{"compound": "Hf₂CoP", "space_group": "P2₁/m", "method": "r²SCAN", "density of states within about 0.4 eV of the Fermi level [states/eV per atom]": 0.684}
{"compound": "Ag₂Cu₄SnAu", "space_group": "P3m1", "system": "superlattice, 2/2 stacking", "method": "PBEsol", "density of states within about 0.4 eV of the Fermi level [states/eV per atom]": 0.316}
{"compound": "ordered W₀.₅Mo₀.₅Ni₃", "space_group": "P6̄m2", "method": "RPBE", "density of states within about 0.4 eV of the Fermi level [states/eV per atom]": 0.989}
{"compound": "NbWMo₂C₂Si₂", "space_group": "P3m1", "system": "superlattice, 2/2 stacking", "method": "r²SCAN", "density of states within about 0.4 eV of the Fermi level [states/eV per atom]": 0.491}
{"compound": "WMo2", "space_group": "Fmmm", "method": "AM05", "density of states within about 0.4 eV of the Fermi level [states/eV per atom]": 0.592}
{"compound": "FeCoPt₄Ni₂", "space_group": "Pmmm", "system": "superlattice, 1/1 stacking", "method": "PBEsol", "density of states within about 0.4 eV of the Fermi level [states/eV per atom]": 1.171, "spin polarisation near the Fermi level [%]": -31.63, "largest spin moment on one atom [μB]": 2.968}
{"compound": "IrPt", "space_group": "R3̄m", "system": "superlattice, 1/1 stacking", "method": "PBEsol", "density of states within about 0.4 eV of the Fermi level [states/eV per atom]": 1.303, "Drude plasma energy (mean over directions) [eV]": 8.535, "Drude plasma energy (in the basal plane) [eV]": 8.370, "Drude plasma energy (along c) [eV]": 8.855, "resistivity times mean free path, ρλ (mean over directions) [10⁻¹⁶ Ω m²]": 4.130, "resistivity times mean free path, ρλ (in the basal plane) [10⁻¹⁶ Ω m²]": 4.258}
{"compound": "ordered NiSb₀.₂₅P₀.₂₅As₀.₅", "space_group": "Pmm2", "system": "superlattice, 1/1 stacking", "method": "PBE", "density of states within about 0.4 eV of the Fermi level [states/eV per atom]": 0.552}
{"compound": "ordered Hf₀.₅Zr₀.₅STe₀.₅Se₀.₅", "space_group": "P3m1", "system": "superlattice, 2/2 stacking", "method": "r²SCAN", "density of states within about 0.4 eV of the Fermi level [states/eV per atom]": 0.144}
{"compound": "Au₃CuSb₄", "space_group": "P2/m", "method": "PBE+D3(BJ)", "density of states within about 0.4 eV of the Fermi level [states/eV per atom]": 0.421}
{"compound": "AlGaNP", "space_group": "Pc", "system": "superlattice, 2/2 stacking", "method": "PBE", "density of states within about 0.4 eV of the Fermi level [states/eV per atom]": 0.072}
{"compound": "TiWAl2Co2", "space_group": "P-4m2", "system": "2 + 2 superlattice", "method": "PBEsol", "density of states within about 0.4 eV of the Fermi level [states/eV per atom]": 0.980, "spin polarisation near the Fermi level [%]": -1.36, "largest spin moment on one atom [μB]": 0.117}
{"compound": "Mg₃In₃SiGe", "space_group": "Pm", "system": "superlattice, 1/1 stacking", "method": "RPBE", "density of states within about 0.4 eV of the Fermi level [states/eV per atom]": 0.375}
{"compound": "GaSbAl₂N₂As₂", "space_group": "P3m1", "system": "superlattice, 1/1 stacking", "method": "SCAN", "density of states within about 0.4 eV of the Fermi level [states/eV per atom]": 0.119}
{"compound": "VTiC2", "space_group": "R-3m", "method": "AM05", "density of states within about 0.4 eV of the Fermi level [states/eV per atom]": 0.404}
{"compound": "Ni2GaAl", "space_group": "P4/mmm", "method": "r²SCAN", "density of states within about 0.4 eV of the Fermi level [states/eV per atom]": 0.433}
{"compound": "ordered Zr₀.₅Ti₀.₅Ge", "space_group": "Pmma", "method": "PBE", "density of states within about 0.4 eV of the Fermi level [states/eV per atom]": 0.538}
{"compound": "HfNbCN", "space_group": "R3m", "system": "superlattice, 4/4 stacking", "method": "PBEsol", "density of states within about 0.4 eV of the Fermi level [states/eV per atom]": 0.321}
{"compound": "CoNi₃Al₈", "space_group": "C2/m", "method": "PBE", "density of states within about 0.4 eV of the Fermi level [states/eV per atom]": 0.483}
{"compound": "Zr2TaNbN4", "space_group": "P21/m", "system": "2 + 2 superlattice", "method": "r²SCAN", "density of states within about 0.4 eV of the Fermi level [states/eV per atom]": 0.335}
{"compound": "LiAg", "space_group": "R-3m", "system": "2 + 2 superlattice", "method": "PBEsol", "density of states within about 0.4 eV of the Fermi level [states/eV per atom]": 0.319, "Drude plasma energy (mean over directions) [eV]": 7.149, "Drude plasma energy (in the basal plane) [eV]": 7.943, "Drude plasma energy (along c) [eV]": 5.213, "resistivity times mean free path, ρλ (mean over directions) [10⁻¹⁶ Ω m²]": 9.929, "resistivity times mean free path, ρλ (in the basal plane) [10⁻¹⁶ Ω m²]": 8.127}
{"compound": "In₂AlNSb₂", "space_group": "I4̄m2", "method": "LDA", "remark": "doubtful: the average over energy may be far from the value at the Fermi level itself, and can even change the other way", "density of states within about 0.4 eV of the Fermi level [states/eV per atom]": 0.260}
{"compound": "Nb₂CN", "space_group": "Pmm2", "method": "LDA", "density of states within about 0.4 eV of the Fermi level [states/eV per atom]": 0.513}
{"compound": "1T-TiSe₂", "space_group": "P3̄m1", "method": "LDA", "density of states within about 0.4 eV of the Fermi level [states/eV per atom]": 0.349}
{"compound": "Ba2AgAuBi2", "space_group": "P-6m2", "system": "1 + 1 superlattice", "method": "PBE", "density of states within about 0.4 eV of the Fermi level [states/eV per atom]": 0.110, "shear modulus (Hill average) [GPa]": 21.56, "Young's modulus (Hill average) [GPa]": 54.05, "Poisson's ratio (Hill average)": 0.254, "longitudinal speed of sound in a polycrystal [km/s]": 2.839, "transverse speed of sound in a polycrystal [km/s]": 1.631}
{"compound": "La₂Pt₄AlGeSi₂", "space_group": "P2₁/m", "system": "superlattice, 2/2 stacking", "method": "PBE", "density of states within about 0.4 eV of the Fermi level [states/eV per atom]": 0.502}
{"compound": "PdIrCo₂Si₄", "space_group": "Pm", "system": "superlattice, 1/1 stacking", "method": "PBEsol", "density of states within about 0.4 eV of the Fermi level [states/eV per atom]": 0.373}
{"compound": "ZrSnS₄", "space_group": "C2/m", "method": "LDA", "density of states within about 0.4 eV of the Fermi level [states/eV per atom]": 0.137}
{"compound": "CoPdSbAs", "space_group": "Pmm2", "method": "WC", "density of states within about 0.4 eV of the Fermi level [states/eV per atom]": 0.626}
{"compound": "CrSiMo₂N₄", "space_group": "P6̄m2", "system": "superlattice, 1/1 stacking", "method": "PBE", "density of states within about 0.4 eV of the Fermi level [states/eV per atom]": 0.489}
{"compound": "cubic perovskite SrTaO₃", "method": "PBE", "remark": "doubtful", "density of states within about 0.4 eV of the Fermi level [states/eV per atom]": 0.225}
{"compound": "ScVSiGe", "space_group": "P2₁", "system": "superlattice, 2/2 stacking", "method": "r²SCAN", "density of states within about 0.4 eV of the Fermi level [states/eV per atom]": 0.529}